Simulation summary

crystal & space group & case & functional & remark & result \\
\hline
Pt$_{2}$Sn$_{2}$S$_{7}$Se & Cm, #8 & 2D form, 1-layer slab & HSE06@PBE & - & theoretical band-gap energy 2.4 eV \\
VO2 & - & (100) film, about 11 Å thick & PBEsol & - & N(E) within ~0.2 eV of E$_{F}$ 0.472 states/eV per atom; spin polarization near E$_{F}$ 79.54 %; largest atomic spin magnetic moment 0.975 μ_B \\
BiLuLi$_{2}$S$_{4}$ & C2/m, #12 & (010) face, film 3.8 angstroms in thickness & PBEsol & - & average distance from each atom to its closest neighbor 2.423 Å; height difference between the highest and lowest nuclei in the film 2.382 Å; min. internuclear distance 2.388 Å \\
MgCu2-type Pt$_{2}$Sr & - & $\mathrm{Y_{Sr}}$, on 1 of 8 sublattice sites & rev-vdW-DF2 & doubtful: it includes the strain energy of another functional's geometry & energy of substitution -0.6 eV \\
Ga$_{4}$Al$_{2}$In$_{2}$As$_{5}$N$_{3}$ & Pm, #6 & - & PET-MAD-S 1.6 (machine-learned potential) & - & ΔE$_{f}$ -0.3 eV per atom \\
Ga$_{3}$Te$_{2}$Se & C2/m, #12 & - & PBE+D3(BJ) & - & length of lattice vector a 17.35 Å; unit cell dimension b 4.000 Å; c-axis length 10.18 Å \\
Cd$_{4}$SrBaAs$_{4}$ & P-3m1, #164 & neutral $\mathrm{Ba_{Cd}}$ (site 1 of 2), 30-atom supercell & HSE06@PBE & - & theoretical widest gap in the density of states around E$_{F}$ 0.903 eV; theoretical occupied-unoccupied gap 0.903 eV \\
Cu2HgBr4 & I-42m & Ag substituting for Hg, 1 in 5 & LDA & - & energy of substitution 0.1 eV \\